Simulation summary

orthorhombic AuYSSe (space group Cmm2, #35) by HSE06 hybrid DFT => volume 22.8 Å³ per atom